First-principles data

Compound; Space group; Case; Theory; Remark; Magnetic moment [μB/atom]
monoclinic PdCo2Ni; P2_1/m, No. 11; -; PBEsol; -; 1.09
Mn3FePt12; P4/mmm; -; LDA; -; 1.03
tetragonal FeNiCdPb; P4mm, No. 99; -; PBEsol; -; 0.65
rhombohedral PdCoNi6; R-3m, No. 166; -; PBEsol; -; 0.69
rhombohedral trimanganese tellurate; R-3, No. 148; -; HSE06; not the ground state; 1.50
monoclinic Ag2CoSnO4; C2/m, No. 12; spins alternating (001) planes; PBE; -; 0.00
B2 NiMn; Pm-3m; -; PBEsol; -; 2.16
orthorhombic vanadium(V) sulfide; Cmmm, No. 65; at 1.5 GPa; revPBE; -; 0.12
rhombohedral Pd2Fe3; R-3m, No. 166; -; PBEsol; -; 1.83
orthorhombic FeCoB; Pbcm, No. 57; -; PBE; -; 1.00
cubic MnAg2Sn; Fm-3m, No. 225; -; PBE; -; 1.05
orthorhombic MnFePtNi; Pmmm, No. 47; -; PBE; -; 1.81